According to r2SCAN, CaMnSb2 [P4/nmm] has a magnetisation μ0M in r2SCAN of 0.00 T.
According to r2SCAN, Mn11Pd21 [P4/mmm] has a magnetisation μ0M in r2SCAN of 0.53 T, a self-consistent anisotropy field in r2SCAN of -2.4 T, a self-consistent bound on the energy product in r2SCAN of 0 kJ/m³ and a self-consistent magnetic hardness κ in r2SCAN of 0.00.